Simulation summary

- MoNb (space group Pm-3m, #221): G0W0@r2SCAN G0W0 quasiparticle lifetime of electrons 2 eV above the Fermi level 16.1 fs, hot-electron inelastic mean free path at 2 eV calculated with G0W0 10.1 nm, hot-electron inelastic mean free path at 5 eV calculated with G0W0 1.3 nm, inelastic lifetime τ of 2 eV holes in the G0W0 approximation 5.7 fs, hole IMFP at 2 eV (G0W0) 2.2 nm
- W2VCsN6 (space group I4_1/a, #88): r²SCAN volume 20.1 Å^3/atom
- Sc3B4O (space group R-3m, #166), (01-18) surface plane: r²SCAN work function φ 3.34 eV
- Ba2Fe4OS5 (space group Pmm2): r2SCAN with the gap of HSE06, with independent particles Im(ñ) of the film at 193 nm 0.76, film refractive index at 193 nm 2.18